Crystal  Space group  System  Method  Result
zircon-type ZrSiO4  -  substitutional K on the Si site (K_Si)  DFT (r2SCAN)  potassium Bader net charge at a total defect charge of +2 0.80 e; potassium Bader net charge at a total defect charge of +1 0.80 e; potassium Bader net charge at a total defect charge of 0 0.80 e; potassium Bader net charge at a total defect charge of -1 0.80 e; potassium Bader net charge at a total defect charge of -3 0.77 e
tetragonal PbTiO3  P4mm  K on Pb's site  DFT (r2SCAN)  potassium Bader net charge at a total defect charge of -1 0.84 e
α-arsenic selenide  -  substitutional K on the As site (K_As), 4e Wyckoff site, 3 Se neighbours, mean distance 2.42 Å  r2SCAN+rVV10  potassium Bader net charge at a total defect charge of 0 0.80 e; potassium Bader net charge at a total defect charge of -2 0.78 e